Simulation summary

When N bound to the B vacancy in titanium diboride (TiB₂) (space group P6/mmm, hexagonal) (N next to 3 B) is calculated with r²SCAN (remark: not checked against measurements), the ZPE-uncorrected E_bind(N_i–vacancy) with attraction taken as positive is 4.88 eV and the interstitial N–vacancy binding energy including zero-point energy (positive = attractive) is 4.93 eV.

When N trapped at a vacancy of Si in VSi2 (space group P6222) (N next to 1 Si and 3 V) is calculated with RPBE on rescaled r2SCAN geometries (remark: not checked against measurements), the ZPE-uncorrected E_bind(N_i–vacancy) with attraction taken as positive is 1.36 eV and the E_b(N–vacancy) for interstitial N (positive = bound, incl. r²SCAN ZPE) is 1.39 eV.